Calculations on Ce3Na4Cs5F18 (Cm) with r2SCAN+U yield a density ρ of 4.35 g/cc and an energy relative to competing phases of 39 meV per atom. With DFT (r2SCAN), we obtain for Y2Co3Al (P4332) a density ρ of 6.39 g/cc, an energy relative to competing phases of 63 meV per atom, a cohesion energy of 4.52 eV/atom and a N(EF) of 0.86 per eV per atom. With r2SCAN+U+rVV10, we obtain for N2O2CoF4 (P2/m) a density ρ of 2.62 g/cc and an energy relative to competing phases of 7 meV per atom. Calculations on IrCo3Fe2Si2 (P-4m2) with DFT (r2SCAN) yield a density ρ of 9.52 g/cc, an energy relative to competing phases of 52 meV per atom, a cohesion energy of 5.39 eV/atom and a N(EF) of 0.38 per eV per atom.